DFT results

| formula | symmetry | case | functional | remark | result |
|---|---|---|---|---|---|
| HfTa2AlC4 | Pmmm | - | r²SCAN-L | doubtful: it includes the strain energy of another functional's geometry | formation energy -0.58 eV per atom |
| Pt2AgGa2 | P-3m1 | at the lattice parameters of Pt2ZnGa2 | GGA-PBEsol | without LO-TO splitting | highest phonon wavenumber at q = 0 (without LO–TO splitting) 225 cm⁻¹ |
| TaCo2Al | P4/mmm | - | GGA-PBEsol | without LO-TO splitting | highest phonon wavenumber at q = 0 (without LO–TO splitting) 349 cm⁻¹ |
| ScNb2Si | P4/mmm | at the lattice parameters of ScNb2Al | GGA-PBEsol | doubtful | mean Fermi velocity ⟨vF⟩ 2.866 10⁵ m/s |